Simulation summary

When Sr2Ag2MgO2Se2 in I4/mmm is calculated with MN15, the theoretical band gap is 3.4 eV.
We ran HSE12s on ordered YHf0.5Zr0.5Sb in Immm and found that its theoretical band gap is 0.0 eV.
When TaV3S4Se4 in P3m1 is calculated with HSE06+D3(BJ), the theoretical band gap is 0.0 eV.
We ran DFT (PBEsol) on Hf4Ni in I4/m (at 6 GPa) and found that its theoretical band gap is 0.0 eV.
When Ti3Co2Cu3 in P-62m is calculated with DFT (r2SCAN), the theoretical band gap is 0.0 eV.
We ran vdW-DF3-opt1 on Cu2ScAlSe4 in I-42m ((001)-plane biaxial strain: +1%) and found that its theoretical band gap is 1.1 eV.
We ran r²SCAN+D3(BJ)-ATM on InSn2 in C2/m and found that its theoretical band gap is 0.0 eV.
We ran hybrid DFT (HSE06) on Cs4AuIBrCl in P2/m and found that its theoretical band gap is 4.0 eV.